SrSbF5 in Pbcm by r²SCAN => rms displacement along one axis at 0 K (Sr) 0.043 Å, rms displacement along one axis at 0 K (Sb) 0.039 Å, rms displacement along one axis at 0 K (F) 0.071 Å
CsLiCrO4 in P21/c by r²SCAN => rms displacement along one axis at 0 K (Cs) 0.051 Å, rms displacement along one axis at 0 K (Li) 0.084 Å, rms displacement along one axis at 0 K (Cr) 0.046 Å, rms displacement along one axis at 0 K (O) 0.075 Å